DFT results

With transition-state theory on HSE06-D3(BJ)//r2SCAN+rVV10, we obtain for the reaction O-H* + Ru(EtCp)2 → O-Ru(EtCp)* + EtCpH (Ru(EtCp)2 = bis(ethylcyclopentadienyl)ruthenium) at a full inhibitor layer of acetylacetone (enol) (bound by Hacac → C5H7O2* + H*; 0.7 per nm²) on amorphous SiO₂ with 4.1 OH per 100 Å² of surface (in-plane cell area 1.45 nm², pressure of the gas 10 Pa) (remark: not checked against measurements; one patch of a glass that a learned potential made; the slab has a lower form; with estimated vibrations) a log10 of the net rate per site in s⁻¹ at 250 °C, ignoring competing reactions of -14.1 and a log10 of the net rate per site in s⁻¹ at 350 °C, ignoring competing reactions of -12.1. With transition-state theory on r2SCAN+rVV10, we obtain for the reaction [C6H4FN]H* + Hf(NMe2)4 → [C6H4FN]Hf(NMe2)3* + HNMe2 (Hf(NMe2)4 = tetrakis(dimethylamido)hafnium) at a full inhibitor layer of FC6H4NH2 (bound by FC6H4NH2 + OH* → C6H5NF* + H2O; 3.3 per nm²), less one molecule per cell, on amorphous HfO₂ with 6.7 OH per 100 Å² of surface (in-plane cell area 1.19 nm², pressure of the gas 10 Pa) (remark: not checked against measurements; one patch of a glass that a learned potential made; other bonds change too; with estimated vibrations) a log10 of the net rate per site in s⁻¹ at 150 °C, ignoring competing reactions of -2.7, a log10 of the net rate per site in s⁻¹ at 250 °C, ignoring competing reactions of -3.3 and a log10 of the net rate per site in s⁻¹ at 350 °C, ignoring competing reactions of -3.7.